Simulation summary

Compound; Symmetry; Method; Average volume per atom [Å3/atom]
YCo2AlC; Cmcm; DFT-PBEsol; 13.4